Simulation summary

| compound | symmetry | system | theory | remark | result |
|---|---|---|---|---|---|
| 8H-carborundum | - | substitutional Co on the Si site (Co_Si), 2b site (1/3, 2/3, 0.12), under the growth conditions most favorable for the defect | r2SCAN with HSE06 band edges | - | ΔH_f (E_F = E_VBM + E_g/2) 3.75 eV |
| HfAs8O18 | C2/c, no. 15 | substitutional S on the O site (S_O), 8f lattice site located at 0.2, 0.44, 0.56 | r2SCAN with HSE06 band edges | further charges may be stable | trap level E_t − E_v (0/+1) 1.10 eV; trap depth E_c − E_t (0/+1) 4.04 eV |
| Sn3GeO8 | Immm, no. 71 | O interstitial (O_i) | HSE06 | - | trap level E_t − E_v (0/+1) 0.82 eV; trap depth E_c − E_t (0/+1) 2.08 eV |
| BiAl2Sb | I-42d, no. 122 | Bi interstitial (Bi_i) | r2SCAN+rVV10 with HSE06 band edges | further charges may be stable | emission linewidth at 300 K for hole capture by the -1 charge state 0.21 eV |
| SmSF | P4/nmm | (101) surface, ending in S over F | r2SCAN | - | outward relaxation of surface S atoms relative to the slab center -0.01 angstrom |
| Ta6BaO16 | Amm2, no. 38 | O-site vacancy (V_O), on the 2a site, fractional coordinates 0, 0, 0.19 | r2SCAN with HSE06 band edges | further charges may be stable; By its imaginary polar vibration the perfect crystal would distort at 0 K, and these numbers are for the undistorted form | number of unpaired spins in charge state +2 0.00; number of unpaired spins in charge state +1 1 |
| thortveitite-type indium pyrosilicate | - | Si antisite on the In site (Si_In) | r2SCAN with HSE06 band edges | further charges may be stable | emission linewidth at 300 K for hole capture by the 0 charge state 0.73 eV |
| RbBSe3 | P21/c, no. 14 | substitutional F on the Se site (F_Se), 4e (0.04, 0.69, 0.86) | r2SCAN+rVV10 with HSE06 band edges | - | E_ZPL (electron capture, initial charge 0) 1.58 eV; reorganisation energy λ for electron capture by a centre of charge 0 0.79 eV; average vibrational quantum for electron capture by a centre of charge 0 31 meV; lower-bound Huang-Rhys factor for capture of an electron by the defect with charge 0 25.3; classical barrier for nonradiative electron capture in the 0 charge state 0.19 eV; E_em (radiative e⁻ capture, initial charge 0) 0.78 eV |
| NiAs-type baria | - | substitutional K on the Ba site (K_Ba) | r2SCAN with HSE06 band edges | - | FWHM at 300 K of the luminescence from electron capture by a centre of charge 0 0.48 eV |
| Cr3NiAg2Se8(01-12) surface | R-3m, no. 166 | top layer Ag, then 2 Se | r2SCAN | - | electron work function 5.3 eV |
| WVTe4 | Cm, no. 8 | - | r2SCAN+rVV10 | - | computed E_g^SOC 0.00 eV |
| NbLi7O6 | R3, no. 146 | substitutional Ti on the Nb site (Ti_Nb) | HSE06 | The perfect crystal gains by a distortion that a defect or a carrier set off in another calculation, so it is probably unstable at 0 K, and these numbers are for the undistorted form | trap level E_t − E_v (−1/0) 1.16 eV; trap depth E_c − E_t (−1/0) 4.20 eV |
| Ga4AuPt3Sr2(100) surface | P-4m2, no. 115 | top layer SrPtAuGa2, then SrPt2Ga2 | r2SCAN | - | electron work function 3.8 eV |
| La3Sn7 | Cmmm | (010) surface, ending in Sn over La | r2SCAN | - | outward relaxation of surface Sn atoms relative to the slab center -0.79 angstrom |
| Al9Co2(001) surface | P21/c, no. 14 | top layer Al, then 3 Al | r2SCAN | - | electron work function 4.1 eV |
| Co3TmB2(11-20) surface | P6/mmm, no. 191 | top layer half a layer of Co, then TmCoB2 | r2SCAN | - | electron work function 4.2 eV |